PBE0-D3(BJ) gives the gas-phase reaction PMe2(CF3) → PMe2 + CF3 a reactant P-C distance to the leaving group of 1.881 Å, a total Wiberg-Mayer bond order to the leaving ligand of 0.89, a compliance-based force constant of the bond that breaks of 267 N/m, an atoms-in-molecules (AIM) charge on the leaving ligand in the reactant of -0.63 e and an electronic dissociation energy to unrelaxed fragments of 331 kJ mol⁻¹.